{"compound": "clean (110) facet of W", "system": "reaction [C4H9S]* + HfCp(OMe)3 → OMe* + [C4H9S]Hf(C5H5)(OMe)2 (HfCp(OMe)3 = (cyclopentadienyl)trimethoxohafnium) at a full inhibitor layer of butanethiol (bound by BuSH → C4H9S* + ½ H2; 6.1 per nm²), less one molecule per cell,, surface cell area 1.48 nm², p = 10 Pa", "method": "transition-state theory on rev-vdW-DF2//r2SCAN+rVV10", "remark": "not checked against measurements; from a constrained structure, not a true saddle; the final products' energy is unknown; the reference layer relaxed to a lower form; with estimated vibrations", "log10 of the site-normalized net reaction rate in s⁻¹ at 150 °C, with competing channels neglected": -45.4, "log10 of the site-normalized net reaction rate in s⁻¹ at 250 °C, with competing channels neglected": -38.2, "log10 of the site-normalized net reaction rate in s⁻¹ at 350 °C, with competing channels neglected": -33.2}
{"compound": "amorphous HfO2 with 6.7×10¹⁴ OH/cm²", "system": "reaction HfCl4 → HfCl3* + Cl* at a full inhibitor layer of benzoic acid (bound by PhCOOH + OH* → C7H5O2* + H2O; 5.0 per nm²), less one molecule per cell,, surface cell area 1.19 nm², p = 10 Pa", "method": "transition-state theory on ωB97M-V//r2SCAN+rVV10", "remark": "not checked against measurements; from a constrained structure, not a true saddle; one patch of a glass that a learned potential made; the product can fall back, so it assumes a further step that takes 1 s; the top may be a constrained point on the way into the layer; with estimated vibrations", "log10 of the site-normalized net reaction rate in s⁻¹ at 150 °C, with competing channels neglected": -1.0, "log10 of the site-normalized net reaction rate in s⁻¹ at 250 °C, with competing channels neglected": -3.3, "log10 of the site-normalized net reaction rate in s⁻¹ at 350 °C, with competing channels neglected": -4.9}
{"compound": "methyl-functionalized amorphous SiO2 (model of SiOCH) with 2.8 Si-CH3/nm² and 1.4 OH/nm²", "system": "reaction O-H* + AlH3(NMe3) → O-AlH2(NMe3)* + H2 (AlH3(NMe3) = trihydrido(trimethylamine)aluminium) at a full inhibitor layer of (dimethylamino)trimethylsilane (bound by SiMe3(NMe2) + H* → SiC3H9* + C2H7N; 0.7 per nm²), surface cell area 1.45 nm², p = 10 Pa", "method": "transition-state theory on ωB97M-V//r2SCAN+rVV10", "remark": "not checked against measurements; one patch of a glass that a learned potential made; the slab may have a lower form; with estimated vibrations", "log10 of the site-normalized net reaction rate in s⁻¹ at 150 °C, with competing channels neglected": -12.0, "log10 of the site-normalized net reaction rate in s⁻¹ at 250 °C, with competing channels neglected": -9.8, "log10 of the site-normalized net reaction rate in s⁻¹ at 350 °C, with competing channels neglected": -8.3}
{"compound": "bare Cu(100)", "system": "reaction [C4H9S]* + HfCl4 → Cl* + [C4H9S]HfCl3 at a full inhibitor layer of butanethiol (bound by BuSH → C4H9S* + ½ H2; 5.9 per nm²), 1.01 nm² cell, gas at 10 Pa", "method": "transition-state theory on optB88-vdW//r2SCAN+rVV10", "remark": "not checked against measurements; a higher saddle may lie on the way; from a constrained structure, not a true saddle; the true top may be higher; with estimated vibrations", "log10 of the site-normalized net reaction rate in s⁻¹ at 150 °C, with competing channels neglected": -24.1, "log10 of the site-normalized net reaction rate in s⁻¹ at 250 °C, with competing channels neglected": -19.4, "log10 of the site-normalized net reaction rate in s⁻¹ at 350 °C, with competing channels neglected": -16.2}